Within dielectric-dependent r²SCAN hybrid on r²SCAN geometries, Be on Al's site at the Al core of the 30° Shockley partial in AlSb (space group F-43m) (Burgers vector 1/6⟨112⟩, line along ⟨110⟩, glide plane (111), core structure: glide set, with its core atoms paired along the line, one defect per 17.5 Å of line) (remark: the same calculation in r2SCAN missed its lab check in Si; only the best place tried, as it's hardly bound or is repelled; includes the potential of a charged line, which depends on the cell) is found to have a segregation energy to the dislocation for charge state -1, sign chosen so that positive means attraction of -0.11 eV.

Ni_Ta at the 1/2⟨111⟩ edge dislocation in cubic Ta (space group Im$\bar{3}$m) (dislocation with b = 1/2⟨111⟩ lying along ⟨112⟩ in the (110) slip plane, defect–image distance 8.0 Å along the line) was studied in RPBE on PBEsol geometries (remark: the same calculation in r2SCAN missed its lab check), where its E$_b$ to the dislocation, positive if attractive equals 0.81 eV.

Within r2SCAN, Mg substituting for Si at the 90° Shockley partial in cubic Si (space group Fd$\bar{3}$m) (Burgers vector 1/6⟨112⟩, line along ⟨110⟩, glide plane (111), core structure: glide set, with the single-period reconstruction, one defect per 15.4 Å of line) (remark: this method missed its lab check) is found to have an E$_b$ to the dislocation (E$_b$ > 0 attractive), E$_F$ at midgap, q$_{core}$ = 0, q$_{bulk}$ = -1 of 1.44 eV, a segregation energy to the dislocation for charge state 0, sign chosen so that positive means attraction of 1.55 eV, a segregation energy to the dislocation for charge state -1, sign chosen so that positive means attraction of 1.25 eV and a segregation energy to the dislocation for charge state -2, sign chosen so that positive means attraction of 1.23 eV.

Within r2SCAN, substitutional B on the C site at the Si core of the Lomer edge dislocation in cubic SiC (space group F$\bar{4}$3m) (Burgers vector 1/2⟨110⟩, line along ⟨110⟩, glide plane (001), core structure: 5/7 ring, one defect per 12.3 Å of line) (remark: this method missed its lab check in Si; the crystal between the cell's cores is strongly sheared) is found to have a segregation energy to the dislocation for charge state -1, sign chosen so that positive means attraction of 1.63 eV, a segregation energy to the dislocation for charge state +1, sign chosen so that positive means attraction of 2.06 eV and a segregation energy to the dislocation for charge state 0, sign chosen so that positive means attraction of 1.95 eV.

Nb-site Au impurity at the screw dislocation (b = 1/2⟨111⟩) in cubic Nb (space group Im$\bar{3}$m) (1/2⟨111⟩ dislocation, line along ⟨111⟩, one defect every 8.5 Å along the dislocation) was studied in PBEsol (remark: the same calculation in r2SCAN missed its lab check in other metals; only the best place tried, as it's hardly bound or is repelled), where its E$_b$ to the dislocation, positive if attractive equals -0.12 eV.

As-site Ge in the core of the 90° As-core Shockley partial in cubic GaAs (space group F$\bar{4}$3m) (Burgers vector 1/6⟨112⟩, line along ⟨110⟩, glide plane (111), core structure: glide set, with the double-period reconstruction, one defect per 16.0 Å of line) was studied in r2SCAN (remark: this method missed its lab check in Si; includes the potential of a charged line, which depends on the cell), where its segregation energy to the dislocation for charge state -1, sign chosen so that positive means attraction equals 0.90 eV.

Within HSE06 on r²SCAN geometries, undissociated screw dislocation with interstitial Cu at its core, in cubic ZnSe (space group F$\bar{4}$3m) (b = 1/2⟨110⟩, u = ⟨110⟩, minimum-energy core found, linear defect density of one per 16.0 Å) (remark: the same calculation in r2SCAN missed its lab check in Si; the core shifts or is rebuilt, so it depends on the defects' spacing) is found to have a binding energy to the dislocation (positive = attractive) at a Fermi level 0.13 eV above the VBM of 0.90 eV and a binding energy to the dislocation (positive = attractive) at a Fermi level 2.31 eV above the VBM of 1.39 eV.

Within r2SCAN, Ga-site Fe in the core of the 90° Ga-core Shockley partial in cubic GaSb (space group F$\bar{4}$3m) (Burgers vector 1/6⟨112⟩, line along ⟨110⟩, glide plane (111), core structure: glide set, with the double-period reconstruction, one defect per 17.3 Å of line) (remark: this method missed its lab check in Si; includes the potential of a charged line, which depends on the cell) is found to have a segregation energy to the dislocation for charge state -1, sign chosen so that positive means attraction of 0.09 eV.

Within dielectric-dependent r²SCAN hybrid on r²SCAN geometries, substitutional N on the Te site at the Cd-core 30° Shockley partial in cubic CdTe (space group F$\bar{4}$3m) (Burgers vector 1/6⟨112⟩, line along ⟨110⟩, glide plane (111), core structure: glide set, unreconstructed, one defect per 18.5 Å of line) (remark: the same calculation in r2SCAN missed its lab check in Si; includes the potential of a charged line, which depends on the cell) is found to have a segregation energy to the dislocation for charge state -1, sign chosen so that positive means attraction of 0.74 eV.

P-site Ge in the core of the 90° P-core Shockley partial in cubic InP (space group F$\bar{4}$3m) (Burgers vector 1/6⟨112⟩, line along ⟨110⟩, glide plane (111), core structure: glide set, with the double-period reconstruction, one defect per 16.7 Å of line) was studied in HSE06 on r²SCAN geometries (remark: the same calculation in r2SCAN missed its lab check in Si; includes the potential of a charged line, which depends on the cell), where its segregation energy to the dislocation for charge state -1, sign chosen so that positive means attraction equals 1.05 eV.

Within HSE06 on r²SCAN geometries, H_i at the interstitial-type Frank partial in cubic C (space group Fd$\bar{3}$m) (Burgers vector 1/3⟨111⟩, line along ⟨110⟩, fault plane (111), core structure: 5/7 ring, with every atom fourfold, one defect per 10.1 Å of line) (remark: the same calculation in r2SCAN missed its lab check in Si) is found to have a segregation energy to the dislocation for charge state 0, sign chosen so that positive means attraction of 3.98 eV, a segregation energy to the dislocation for charge state +1, sign chosen so that positive means attraction of 3.07 eV and a segregation energy to the dislocation for charge state -1, sign chosen so that positive means attraction of 4.89 eV.

Substitutional Fe (W site) at the mixed-character 1/2⟨111⟩ dislocation with 71° between line and Burgers vector in cubic W (space group Im$\bar{3}$m) (dislocation with b = 1/2⟨111⟩ lying along ⟨111⟩ in the (110) slip plane, defect–image distance 8.2 Å along the line) was studied in PBEsol (remark: the same calculation in r2SCAN missed its lab check), where its E$_b$ to the dislocation, positive if attractive equals 1.30 eV.